Computed values

At the MS-PBEl level, the (110) surface of Mn2Au3Al (space group P4mm) (9.5 Å film) shows an electron work function of 4.51 eV. At the HSE06 level, the V8Co(110) surface (space group I4/mmm, #139) (18.5 Å film) shows an electron work function of 5.04 eV.